First-principles data

PET-MAD-S 1.6 (machine-learned potential) gives Hf2PdAs4 (P-4m2, No. 115) (remark: without LO-TO splitting) an ω_max(Γ) of 231 cm-1.